First-principles data

At the r²SCAN level, Mg2CdZnSe4 (I-42m) shows a m_e* of 0.17 m_0. At the GGA-PBEsol level, Ag2PbSnS2Se2 (C2) shows a m_e* of 0.48 m_0. At the HLE16 level, Ag₃K₃Sb₂ (R3̄m) shows a m_e* of 0.47 m_0. According to LDA (VWN), BiCaNa (F4̄3m) has a m_e* of 0.11 m_0. At the TASK level, GaBi₂O₄F (C2/m) shows a m_e* of 0.49 m_0. According to WC, Pb₄S₃Se (Pmmm) (remark: doubtful: the gap is so narrow that the bands may be inverted) has a m_e* of 0.14 m_0. At the GGA-PBEsol level, ScY₂Li₃S₃Te₃ (P31m) (remark: doubtful) shows a m_e* of 1.05 m_0. According to r²SCAN, GeSi4C5 (Imm2) (remark: doubtful) has a m_e* of 0.29 m_0.